Computed values

At the DFT-PBEsol level, SrZr3O6 (R32) shows a cell length a of 5.923 Å, a cell parameter along the c axis of 12.86 Å, a density of 5.830 g/cc, a mean nearest-neighbour distance of 2.101 Å, a shortest O–X distance (X in the first shell) of 2.041 Å and a maximum distance from O to its first-shell neighbors of 2.257 Å.